First-principles data

Calculations on the PtSe2 (0001)/Sb2Te3 (0001) interface with r2SCAN+rVV10 (remark: this method failed a lab check: work of separation) yield an interfacial work of separation of 0.27 J/m^2.
Calculations on Au(001) on Pt2Si(112) (ThH2 structure) with r2SCAN+rVV10 yield an interfacial work of separation of 2.56 J/m^2, an effective work of adhesion min(W_sep, 2γ_metal) of 2.56 J/m^2, a contact angle θ of 33 deg and an interlayer distance at the interface of 2.20 Å.
With r2SCAN+rVV10, we obtain for Cd (0001) on a GaN (11−20) substrate an interlayer distance at the interface of 2.19 Å.
With r2SCAN+rVV10 with HSE06 band edges, we obtain for AuSn (10-10)/ZnSiAs2 (100) (remark: this method failed a lab check: a barrier's change between two metals on one substrate) an electron barrier height of 1.32 eV and a hole barrier height of 0.37 eV.
With r2SCAN with HSE06 band edges, we obtain for HfMo2 on ZnO(000-1) (remark: this method failed its lab check) an electron barrier height of 0.03 eV and a hole barrier height of 2.47 eV.
With r²SCAN, we obtain for NbB2/c-BN (001) an interface energy of 4.14 J/m^2.
With r²SCAN, we obtain for bismuth replacing germanium or silicon at the interface of CoSi2(001) on Si0.5Ge0.5(001) (0.81×10¹⁴ atoms/cm²) (remark: an idealized interface; this method failed its lab check) an n-type SBH modulation by the interfacial dopant, relative to the undoped contact of -0.02 eV.
Calculations on nitrogen impurity on the Si site at a graded Si(001)/SiO2 interface (1.69×10¹⁴ atoms/cm²) with HSE (remark: another sort of site lies lower; a nearly equal site gives another shift; an idealized interface; this method failed its lab check) yield an interface segregation energy E_seg with respect to bulk Si of -1.17 eV and a ΔV_dopant (electron energy, SiO2 − Si) of -0.13 eV.
With r²SCAN, we obtain for the Sc3Nb/ZrO2 interface (remark: a learned potential made the glass) a Φ_m,vac (separated metal slab) of 3.153 eV and a work of separation W_sep without relaxation of 4.316 J/m^2.
With r2SCAN with HSE06 band edges, we obtain for Yb/α-Ga2O3 (11-20) (remark: this method failed its lab check) an electron barrier height of -0.08 eV and a hole barrier height of 4.71 eV.
With r2SCAN+rVV10, we obtain for the Fe3Si (111)/Sc2O2S (0001) interface (remark: this method failed a lab check: work of separation) an interfacial work of separation of 1.80 J/m^2.
Calculations on a W (111) contact to α-In2Se3 monolayer (octahedral In down) with r2SCAN+rVV10 with HSE06 band edges (remark: the sheet didn't stay whole; this method failed a lab check: a barrier's change between two contacts, against spectra) yield an electron barrier height of -0.233 eV and a hole barrier height of 1.771 eV.
With r2SCAN+rVV10, we obtain for R-3m YOF(0001) on graphene (remark: this method missed its lab check) a film-normal component of the film material's bulk static dielectric tensor of 11.3 and a high-frequency relative permittivity ε_∞ of the film's bulk crystal along the interface normal of 3.11.
Calculations on NiAl (110) on a BeAl2O4 (100) substrate with r2SCAN+rVV10 with HSE06 band edges yield an electron barrier height of 4.79 eV.
Calculations on HfSi on Si(001), with segregated Er with r2SCAN with HSE06 band edges (remark: this method failed its lab check; 4f levels left out) yield an electron barrier height of 0.38 eV and a hole barrier height of 0.74 eV.
With r2SCAN with hybrid band edges, we obtain for the Si0.8B0.2O1.9/4H-SiC insulator-semiconductor interface (remark: a learned potential made the glass; this method failed a lab check: barrier for electrons) an electron injection barrier of 3.408 eV.
With r2SCAN+rVV10, we obtain for the Ni3Ge (110)/GeSe (100) interface (remark: this method failed a lab check: work of separation) an interfacial work of separation of 2.71 J/m^2.
With r2SCAN+rVV10 with HSE06 band edges, we obtain for Ba3P4 (010)/LiO (10-10) a band offset VBM(Ba3P4) − VBM(LiO) of 1.13 eV and a band offset CBM(Ba3P4) − CBM(LiO) of -2.16 eV.
Calculations on In substituting for Si at the NiSi(001)/Si(001) interface (1.12×10¹⁴ atoms/cm²) with r²SCAN (remark: the contact is strongly strained; an idealized interface; this method failed its lab check) yield an energy of the substitutional solute deep inside the Si region, relative to the primary interface site of 1.49 eV, an energy at the substitutional site in the seventh Si atomic layer relative to the main interface site of 1.39 eV, an E_rel (substitutional, Si atomic layer 3, main interface site = 0) of 0.79 eV, an energy on the substitutional site in the first atomic layer of Si relative to the main interface site of 0.00 eV, an E_rel of the interface interstitial vs. the main interface site of -0.06 eV and an energy change on moving the impurity from the main interface site to the Si site in the second atomic layer of NiSi of 0.03 eV.
With r2SCAN+rVV10, we obtain for the WB (001)/RuSi (100) interface (remark: this method failed a lab check: work of separation) an interfacial work of separation of 4.15 J/m^2.
With r2SCAN+rVV10 with HSE06 band edges, we obtain for NdBO3 (101)/Si2N2O (110) (remark: 4f levels left out) a band offset VBM(NdBO3) − VBM(Si2N2O) of -1.36 eV and a band offset CBM(NdBO3) − CBM(Si2N2O) of -1.59 eV.
With r2SCAN with HSE06 band edges, we obtain for the crystalline TaN/ZrO2 interface, interfacial oxygen 4.5 nm⁻² (remark: a learned potential made the glass; doubtful) a hole barrier height of 3.131 eV.
Calculations on InP3 on 6H-SiC(0001) with r2SCAN with HSE06 band edges (remark: this method failed its lab check) yield an electron barrier height of 0.44 eV and a hole barrier height of 2.47 eV.
Calculations on AlP (100)/CaZnF4 (001) with r2SCAN+rVV10 with HSE06 band edges yield a band offset VBM(AlP) − VBM(CaZnF4) of 5.55 eV and a band offset CBM(AlP) − CBM(CaZnF4) of -0.01 eV.
With r2SCAN+rVV10 with HSE06 band edges, we obtain for Ba4Sb2O (001)/HfO2 (010) [Pbca] a band offset VBM(Ba4Sb2O) − VBM(HfO2) of 4.56 eV and a band offset CBM(Ba4Sb2O) − CBM(HfO2) of -0.49 eV.
Calculations on SnSe (100) [Pnma]/SnO2 (100) with r2SCAN+rVV10 with HSE06 band edges yield a band offset VBM(SnSe) − VBM(SnO2) of 2.65 eV and a band offset CBM(SnSe) − CBM(SnO2) of 0.78 eV.
With r2SCAN+rVV10 with HSE06 band edges, we obtain for Pmmn Cu3Al(100) on F-43m ZnSe(110) (remark: this method failed a lab check: a barrier's change between two metals on one substrate) an electron barrier height of 0.78 eV and a hole barrier height of 1.57 eV.
Calculations on the Nb2Se (100)/TaBO4 (110) interface with r2SCAN+rVV10 yield a minimum distance across the interface d_min of 2.11 Å and an interface dipole of -1.28 eV.
With r2SCAN with hybrid band edges, we obtain for the Ta0.8Ti0.2O2.4/GaN insulator-semiconductor interface (remark: a learned potential made the glass) a hole injection barrier of 1.222 eV.
Calculations on the crystalline Mo3VC4/ZrO2 interface, interfacial oxygen 2 nm⁻² with r2SCAN with HSE06 band edges (remark: a learned potential made the glass; doubtful) yield a hole barrier height of 4.012 eV.
With r²SCAN, we obtain for NiSi0.5Ge0.5(10-1) contact on Si0.5Ge0.5(111) with Sn at the Ge or Si site of the interface (1.88×10¹⁴ atoms/cm²) (remark: an idealized interface; this method failed its lab check) an electron Schottky barrier height of 0.30 eV and a SBH for holes of 0.30 eV.
Calculations on the MgSe2 (100)/CaTe (100) interface with r2SCAN+rVV10 yield an interfacial work of separation of 0.76 J/m^2, a minimum distance across the interface d_min of 2.89 Å and an interface dipole of 0.90 eV.